First-principles data

Within GFN1-xTB (tight binding), GeSi7 (R3m) (-1% biaxial strain in the (0001) plane) is found to have a me* of 0.33 m0.

GeSi₄C₅ (I-4m2) (+2.4% uniaxial strain along [110], other dimensions held) was studied in GFN1-xTB (tight binding), where its me* equals 0.43 m0.

Within WC, a 2D sheet of GeSe (germanium(II) selenide) (remark: doubtful) is found to have a me* of 0.20 m0.

BaPbZr₂O₆ (Amm2) (at 3 GPa) was studied in DFT-PBEsol, where its me* equals 0.61 m0.